N replacing O, plus added F, near the interface of an amorphous Al₂O₃ layer on amorphous InGaZnO₄, 6.5 Å into the amorphous InGaZnO4 from interface 1 / TASK (remark: one site in one model; includes a wider rearrangement of the stack; its depth differs with its charge; the same calculation in HSE06 missed its lab check) / ε(+2/-2) − E_VBM, a-InGaZnO₄: 1.42 eV / ε(+1/-2) − E_VBM, a-InGaZnO₄: 1.27 eV
N on O's site with added H near the interface of amorphous SiO2 on amorphous InGaZnO4, 6.5 Å into the amorphous InGaZnO4 from interface 1 / DFT (r2SCAN) (remark: one site in one model; the glass itself may hold the carrier; the passivant doesn't stay bonded at the defect; includes a wider rearrangement of the stack; an unsure charge correction; the same calculation in HSE06 missed its lab check) / ε(+6/+5) − E_VBM, a-InGaZnO₄: 1.04 eV / ε(+5/0) − E_VBM, a-InGaZnO₄: 1.20 eV